First-principles data

Calculations on Sr2NH in R-3m with HSE06 yield a cell volume per atom of 19.8 A^3/atom.

With GFN1-xTB (tight binding), we obtain for a neutral Ge-on-Si antisite (Ge_Si) (site 4 of 6) in trigonal SnGeSi₆ in P3m1 (32-atom supercell) a calculated energy separation between the highest filled and lowest empty states of 0.000 eV.